Simulation summary

## Sn2Ge3O8 (space group C2/m)
r2SCAN meta-GGA results
theoretical density: 4.963 g/cm3
avg. NN distance r_NN: 1.922 Å
cell length b: 5.720 Å
unit cell dimension c: 4.926 Å
conventional unit cell angle β: 108.8 °
Sn-site bond length averaged over the 5 nearest neighbours: 2.650 Å

## FeNi6Cu (space group P4/mmm)
DFT-LDA results
remark: without LO-TO splitting
highest-frequency Γ mode without LO–TO splitting: 308 cm-1